First-principles data

scalar-relativistic CCSD(T) gives a two-atom system of uncharged H and Cs in free space (lowest state found, impact parameter b = 0, vs. E_cm) (remark: not checked against measurements) a distance of closest approach at 1000 eV of 0.214 Å and a distance of closest approach at 3000 eV of 0.1138 Å.

r2SCAN+rVV10 gives the reaction Hf* + 4 F* + pyridine(g) → HfF4(py)(g) (py = pyridine) at the added Hf atom (originally bonded to 6 F) on HfF4(100) with one added HfF4 unit (1.52 nm² cell) (remark: not checked against measurements) an overall reaction energy, normalised to the number of atoms removed of 0.92 eV.

transition-state theory on r2SCAN+rVV10 with PBEsol's prefactor gives a single Ru adatom at an A step (with a square microfacet), with Cu in every third site of its edge, of Ru(0001) (remark: this method missed its lab check on barriers; the slab's magnetism may be an artefact; the added element's arrangement is assumed; the prefactor is assumed, and may be tenfold off) a per-path rate constant for interlayer exchange down the step at 25 °C of 220000 s⁻¹, a per-path rate constant for interlayer exchange down the step at 100 °C of 6.2e+06 s⁻¹, a per-path rate constant for interlayer exchange down the step at 250 °C of 2.7e+08 s⁻¹ and a per-path rate constant for interlayer exchange down the step at 400 °C of 2.2e+09 s⁻¹.

r2SCAN with semicore states gives an O atom (bonded to 1 In and 3 Zn at 1.94 to 2.31 Å) in amorphous indium zinc oxide with an atomic In:Zn ratio of 1:2 (quenched sample no. 1, free of defects) (remark: such values missed their lab check; a learned potential made the glass; the sign means little, as η is near 1) a ¹⁷O quadrupolar coupling constant C_Q of 1.91 MHz.

HSE06-D3//r2SCAN+rVV10 gives HF adsorbed on bare Si(111), with adatoms and rest atoms (2×2) (coverage 0.65 per nm², reacted: split into F (on Si) and H (on Si), 1 F-H bond opened) (remark: the same calculation in r2SCAN+rVV10 missed its lab check; other products may be lower) an adsorption energy with surface reaction, referenced to the gas-phase molecule (exothermic negative) of -2.61 eV.

r2SCAN+rVV10 predicts that the reaction Si-Si + HF → Si-F + H-Si of one molecule with one Si-Si bond in hydrogenated amorphous silicon, with 10% H (modelled as H12Si108) (at one 2.37 Å bond picked as typical, with the attacked Si bonded to 4 Si, and the leaving Si to 4 Si at angles of 90°, 96° and 116° to the bond) (remark: a learned potential made the glass; the highest of 2 saddles) has a computed Γ-point band gap of the cell at the transition state of 1.21 eV.

optB86b-vdW on r2SCAN geometries gives Cu migration by the vacancy mechanism in NiSi (Pnma) (on Ni's site, paired with a vacancy of Ni, axes b < a < c) (remark: not checked against measurements; activation energies built on it missed their lab check) an activation energy for migration in the [010] direction of 2.33 eV, an upper bound on the migration barrier for three-dimensional diffusion of 2.53 eV and a maximum saddle-point energy of the dopant-moving jumps, with the lowest dopant–vacancy pair as zero of 2.33 eV.

DFT-PBEsol gives an adsorbed molybdenum atom on the (211) facet of bcc molybdenum (bulk-truncated surface, enlarged supercell with 165 sites) (remark: not checked against measurements) a bulk-referenced formation energy of 0.91 eV.

r2SCAN+rVV10 predicts that tetragonal P42/nmc Hf0.5Zr0.5O2 with Gd substituting 6.25% of the cation sites and charge-compensating vacancies on 1.56% of the O sites (lattice-matched to the polar phase's (001) plane under -2% biaxial strain, own minimum-energy orientation, cation disorder from a single Hf15Zr15Gd2O63 SQS) (remark: not checked against measurements) has a smallest pseudocubic lattice constant of 4.957 Å, a pseudocubic lattice parameter b_pc, with a_pc ≤ b_pc ≤ c_pc of 5.163 Å and a longest pseudocubic lattice constant of 5.201 Å.

r2SCAN+rVV10 predicts that the reaction P=O + H2O → P(OH)-OH of one molecule with one P=O bond in BPSG oxide with atomic ratios B/Si = 3/14 and P/Si = 2/14 (simulation cell Si28B6P4O75) (averaged over 3 representative bonds) (remark: this method missed its lab check on reaction energies; the glass is a bond-switching model) has a reaction energy relative to the gas-phase molecule and the pristine glass (negative = exothermic) of -0.08 eV.

HSE06 on r2SCAN geometries gives an O atom (bonded to 2 In and 2 Zn; 2.46 Å from the defect) at an O vacancy holding two H (charge 0; as two H on metals; the missing O was bonded to 1 In and 3 Zn; nearest metals Zn at 1.9 Å, In at 2.0 Å, Zn at 2.1 Å, Zn at 2.9 Å and Zn at 3.1 Å) in InGaZnO4 in a low-density amorphous state at 4.75 g/cm³ (remark: such values missed their lab check; a learned potential made the glass) a ¹⁷O quadrupolar coupling constant C_Q of -2.13 MHz.

r2SCAN on PBEsol geometries gives a random distribution of interstitial oxygen in titanium aluminide (TiAl) (P4/mmm) (N_defects/N_sites = 2.9/100) an approx. Ti share of PDOS(E_F) of 98 %, an approx. Al share of PDOS(E_F) of 2 % and an approx. O share of PDOS(E_F) of 1 %.